DFT results

the gas-phase dissociative ionization e⁻ + ReH → Re + H⁺ + 2 e⁻ by r²SCAN-D4//ωB97X-D3(BJ) (remark: not checked against measurements) → thermochemical threshold at 0 K 15.93 eV
ruthenium in P6₃/mmc, vacancy-mediated jump of one Ag solute atom into an adjacent vacant Ru site, 2.64 Å jump with fractional vector 0.33, 0.67, 0.5 by r²SCAN + a wind-force scattering model (remark: this method missed its lab check; its sign is often wrong in transition metals) → K (= Z*w·ρ, j ∥ jump direction, negative along the electron flow) 24 μΩ cm, wind-force parameter K = Z*w ρ for c-axis current (negative when the electron wind pushes the atom along the electron flow) 21 μΩ cm, wind-force coefficient K, product of the wind effective valence and the resistivity, with current normal to the c axis (negative = pushed with the electron flow) 30 μΩ cm
aqueous-phase silicon–nitrogen bond hydrolysis assisted by NH₃ in silicon nitride modeled as the Si(NHSiH₃)₃-NH₂ cluster, 3 further explicit waters, etchant at 1 mol/L, associative path by ωB97M-V/SMD//B3LYP-D4 (remark: this method missed its lab check) → ΔEel(separated reactants → product complex) -82.8 kJ/mol
intralayer Te interstitial in free-standing monolayer 2H-MoTe₂ by HSE06 hybrid DFT (remark: the same atoms are lower as another defect; such values missed their lab check) → (+/0) CTL above the VBM 0.40 eV, (+/0) CTL below the CBM 1.17 eV, absolute (+1/0) transition level (vacuum level = 0) -4.82 eV, (0/−) CTL above the VBM 1.26 eV, (0/−) CTL below the CBM 0.31 eV, absolute (0/-1) transition level (vacuum level = 0) -3.96 eV
In-doped wurtzite Al₀.₇₅Sc₀.₂₅N with In on 16.7% of cation sites, stress-free, one quasi-random Al28Sc12In8N48 cell, lowest unconstrained path found for polarization reversal in 48 formula units by r²SCAN+rVV10 (remark: not checked against measurements) → energy barrier to polarisation reversal, ΔEb 76.7 meV per formula unit
(101)-oriented α-cristobalite SiO₂ with a single-silanol surface concentration of 4.9 × 10¹⁴ cm⁻², surface O atom (bonded to H and Si, and to Ga of the adsorbate; donating an H bond to O; level with the adsorbate-free surface's top heavy atom) beside intact adsorbed GaEt3, coverage 0.61 per nm² by r²SCAN+rVV10 → O–H bond length 0.97 Å, O–Si bond length 1.64 Å, oxygen–gallium bond distance to the adsorbate 2.21 Å, H···O distance of the donated hydrogen bond 2.19 Å
transition state of the gas-phase ligand exchange WH2Cp2 + Al(CH3)2Cl → WHCp2Cl + AlH(CH3)2, singlet path by ωB97X-D3(BJ) → length of the forming Al–H bond 1.63 Å, Mayer bond index for the forming Al-H bond 0.64
low-density amorphous InGaZnO₄ (5.24 g/cm³), Zn atom (bonded to 4 O; 3.01 Å from the defect) at interstitial H (charge -1; as H on metal; nearest metals In at 1.8 Å, In at 1.9 Å, Zn at 2.8 Å, Zn at 3.0 Å and Zn at 3.3 Å) by LAK on r²SCAN geometries (remark: such values missed their lab check; a learned potential made the glass; usually not the lowest form at this charge; includes a lasting rearrangement of the glass) → electric quadrupole interaction constant C_Q(⁶⁷Zn) -43.8 MHz
the gas-phase reaction InEt2(hmds) → InEt2 + hmds, hmds: bis(trimethylsilyl)amido by a collision-limit estimate on r²SCAN-D4//PBE0-D3(BJ) (remark: not checked against measurements) → log10 of an upper bound on the high-pressure rate constant in s⁻¹ at 200 °C -14.7, log10 of an upper bound on the high-pressure rate constant in s⁻¹ at 300 °C -8.4, log10 of an upper bound on the high-pressure rate constant in s⁻¹ at 400 °C -3.9
bromellite (beryllium oxide), O vacancy, charge +2, no free-carrier scattering, 1e20 defects/cm³ by r²SCAN + T-matrix and Boltzmann transport (remark: this method missed its lab check on dopants that give free carriers; the defect's scattering is probably a little low; a lower structure may have been missed; this charge state may not be the stable one) → mean phonon relaxation rate due to defect scattering at 3 THz 1.8 ns⁻¹, mean phonon relaxation rate due to defect scattering at 4 THz 5.9 ns⁻¹, mean phonon relaxation rate due to defect scattering at 6 THz 33 ns⁻¹, mean phonon relaxation rate due to defect scattering at 8 THz 150 ns⁻¹, mean phonon relaxation rate due to defect scattering at 12 THz 150 ns⁻¹, mean phonon relaxation rate due to defect scattering at 16 THz 180 ns⁻¹
Ga(OH)₂(H₂O)–PH₂ in aqueous solution, before any attack on the bond shown by the dash by B3LYP-D4/C-PCM → gallium–phosphorus separation along the bond to the leaving group 2.334 Å
monoclinic hafnium oxide in P2₁/c, W_Hf–V_Hf, charge -2, atom: O with 1 W at 1.77 Å and 1 Hf at 2.13 Å, 1.8 Å from the defect by r²SCAN ΔSCF (remark: such values missed their lab check) → ΔEB(O 1s) relative to the same site in the perfect lattice 0.41 eV, O 1s core-level binding energy shift relative to the average over O sites in the perfect crystal 0.17 eV, initial-state component of the oxygen 1s XPS chemical shift, referenced to the same crystallographic site in the defect-free host 0.91 eV, core-hole screening component of the oxygen 1s XPS chemical shift vs. the same crystallographic site in the defect-free crystal -0.50 eV
gaseous iodoethane (EtI), C atom (bonded to 3 H and C), isolated molecule by r²SCAN ΔSCF on r²SCAN+rVV10 geometries → C 1s BE (vs. E_vac, one-point calibration to experiment) 291.10 eV, shift in C 1s core ionisation energy relative to carbon attached to 4 H in CH₄ gas 0.26 eV, initial-state component of the C 1s binding energy shift with respect to C coordinated by 4 H atoms in gaseous CH₄ 0.86 eV, C 1s core-level shift minus its initial-state part, relative to C bonded to 4 H in gas-phase CH₄ -0.60 eV
C₆H₆* on W(110), 1.78 nm² cell by rev-vdW-DF2 (remark: a forced packing, past saturation) → work function at a coverage of 3.9 per nm² 3.48 eV, Δq_Bader per adsorbate (mean, negative for electron gain) at 3.9 nm⁻² -1.04 e
bismuth iridate in Fd-3m, r2SCAN structure by r²SCAN + spin-orbit coupling + Boltzmann transport with a constant relaxation time (remark: the same calculation in r2SCAN missed its lab check on Hall coefficients for a constant mean free path) → normal Hall coefficient at 295 K (low field, negative for n-type conduction) 6.42 ×10⁻¹⁰ m³/C
hafnium silicate in I4₁/amd, N_O–Hᵢ, charge +2, C1 symmetry, atom: the defect's N, with 1 H, 1 O, 1 Si and 1 Hf as neighbours by r2SCAN meta-GGA → ωE (stiffest axis, all other atoms clamped) 973 cm⁻¹, middle principal Einstein frequency of the atom with the rest of the lattice held fixed 780 cm⁻¹, lowest vibrational wavenumber from the single-atom partial Hessian (all other atoms frozen) 629 cm⁻¹